Computed values

A nitrogen dopant on a carbon site (N_C) (site 1 of 4) in SnSi5C4Ge2 in Pmm2, no. 25 (1 in 16) was studied in GFN1-xTB (tight binding), where its electronic DOS in a window of about ±0.4 eV centered on the Fermi energy equals 0.081 states/eV per atom.
Within PBEsol, AlMoCN in P3m1 is found to have an electronic DOS in a window of about ±0.4 eV centered on the Fermi energy of 0.400 states/eV per atom.
A silver dopant on a magnesium site (Ag_Mg) in CaMgScIn in F-43m, no. 216 (1 in 8) was studied in PET-OMat-S (machine-learned potential), where its substitution energy equals -0.52 eV.
the (100) NpNi2Ge2 surface in I4/mmm, no. 139 (4.0 Å film) was studied in r2SCAN (remark: not the ground state), where its net magnetization equals 0.85 Bohr magnetons per atom.
Within PBEsol, a gallium dopant on a silicon site (Ga_Si) (site 4 of 4) in PtSi4P4 in P1, no. 1 (1 in 16) is found to have a substitution energy of -0.23 eV.
Within HSE03, the (10-11) Ta5Nb2Co6 surface in R-3m, no. 166 (12.6 Å film) (remark: doubtful: it includes the strain energy of another functional's geometry) is found to have a γ_surf of 3.13 J m⁻².
Within PBEsol, Sn substituting for Al (next to 12 Al) in Cu2Al5 in R-3m (1 in 35) is found to have a substitution energy of 0.81 eV.
Within vdW-DF2, the (100) WCoNi2 surface in I4/mmm, no. 139 (5.2 Å film) is found to have a vacuum work function of 4.38 eV.
Within r2SCAN, a mercury dopant on a zinc site (Hg_Zn) in ordered Cd0.5Zn0.5Te in P3m1, no. 156 (1 in 9) is found to have a calculated largest gap near EF of 1.090 eV and a calculated E_gap (HOMO-LUMO) of 1.090 eV.
Within HSE06, ordered Hg0.5Zn0.5Se in P-4m2, no. 115 is found to have a calculated largest gap near EF of 0.861 eV and a calculated E_gap (HOMO-LUMO) of 0.861 eV.
TaW2S5Se in Cm, no. 8 was studied in HSE12s, where its electronic DOS in a window of about ±0.4 eV centered on the Fermi energy equals 0.305 states/eV per atom.
An aluminum dopant on a zinc site (Al_Zn) (next to 4 Se) in ordered ZnS0.25Se0.75 in Amm2, no. 38 (1 in 16) was studied in r2SCAN, where its unit-cell parameter a equals 3.985 Å, its b-axis length equals 7.953 Å, its c equals 11.24 Å, its average distance from the impurity site to the 4 nearest atoms equals 2.411 Å and its lattice volume change on a per-atom basis equals 1.647 %.
Within HSE06, Cr23C6 in Fm-3m, no. 225 (remark: doubtful: it includes the strain energy of another functional's geometry) is found to have a ΔEf of 0.78 eV per atom. When it is measured, the formation enthalpy is -364.84 kJ/mol.
A (010) film of CaMgO2 (about 9 Å thick, with Cu for the outermost Mg) was studied in HSE06, where its calculated electronic band gap equals 3.09 eV.
beta-Si3N4 in P63/m was studied in HSE06, where its calculated largest gap near EF equals 5.790 eV and its calculated E_gap (HOMO-LUMO) equals 5.790 eV. In the lab, Si3N4 (amorphous) shows a band gap of 5.0 eV (stoichiometric).
A lanthanum dopant on a strontium site (La_Sr) in SrPd3Au2 in P6/mmm, no. 191 (1 in 6) was studied in r2SCAN, where its electronic DOS in a window of about ±0.4 eV centered on the Fermi energy equals 0.487 states/eV per atom.
Within HSE06, the (010) TiAg2Cu3Al4 surface in Cm, no. 8 (8.3 Å film) is found to have a calculated electronic band gap of 0.00 eV.
Within r2SCAN+D3(BJ), a nanosheet of AgCuS6 in C2/m, no. 12 (1 layer) is found to have a mean nearest-neighbour distance of 2.119 Å, a distance between the outermost atomic planes of 5.473 Å, a unit-cell parameter a of 3.577 Å and a b-axis length of 6.718 Å.
silicon carbide in Imm2, no. 44 was studied in LDA, where its electronic DOS in a window of about ±0.4 eV centered on the Fermi energy equals 0.207 states/eV per atom.
Within PBEsol, the (100) Sr2NiO3Cl surface in P4/nmm, no. 129 (7.6 Å film) is found to have a vacuum work function of 4.55 eV.
Within r2SCAN, the neutral magnesium vacancy (V_Mg) (next to 12 Cu, 1 In and 3 Mg) in Mg3Cu8In in Cm, no. 8 (36-atom cell, from the pure elements) (remark: doubtful: it includes the strain energy of another functional's geometry) is found to have a formation enthalpy of 1.60 eV.
Within LDA, the neutral oxygen vacancy (V_O) (site 4 of 4) in ordered Sn0.75Ge0.25O2 in Pmmm, no. 47 (24-atom cell) is found to have a calculated largest gap near EF of 0.666 eV and a calculated E_gap (HOMO-LUMO) of 0.666 eV.
A chlorine dopant on a selenium site (Cl_Se) in TaMo3S6Se2 in P-6m2, no. 187 (1 in 8) was studied in rVV10, where its electronic DOS in a window of about ±0.4 eV centered on the Fermi energy equals 0.170 states/eV per atom.
the (110) ordered Hf0.8Zr0.2C surface in I4/m, no. 87 (15.5 Å film) was studied in HSEsol (remark: doubtful: it includes the strain energy of another functional's geometry), where its γ_surf equals 3.03 J m⁻².
Within rMS-RPBEl, the (110) surface of La3AuZn2 in P4/mmm (10.5 Å film) (remark: doubtful: it includes the strain energy of another functional's geometry) is found to have a γ_surf of 0.76 J m⁻².
Within HSE06+D3(BJ), platinum ditelluride in C2/m, no. 12 is found to have an electronic DOS in a window of about ±0.4 eV centered on the Fermi energy of 0.236 states/eV per atom.
Within HISS, the (010) Sn3GeSi2 surface in Cm, no. 8 (4.2 Å film, hydrogen-capped) is found to have a calculated electronic band gap of 2.77 eV.
Within PBEsol, Mg2Cd3SSe4 in R3m is found to have an atomic volume of 26.6 Å^3/atom.
Within r2SCAN, VGe2O6 in C2/c, no. 15 is found to have an atomic volume of 12.6 Å^3/atom.
NiTa2F12 in P-1, no. 2 was studied in r2SCAN+rVV10, where its unit-cell parameter a equals 4.928 Å, its b-axis length equals 5.335 Å, its c equals 8.636 Å, its density equals 5.570 g cm⁻³, its mean nearest-neighbour distance equals 1.908 Å and its mean interlayer distance equals 8.242 Å.
Within PBEsol+SOC, LaFeSi2 in Cmcm is found to have an electronic DOS in a window of about ±0.2 eV centered on the Fermi energy of 0.581 states/eV per atom.
Within PBEsol, the (010) surface of InGa2P2Sb in Imm2 (10.3 Å film) is found to have an electron affinity of 4.30 eV.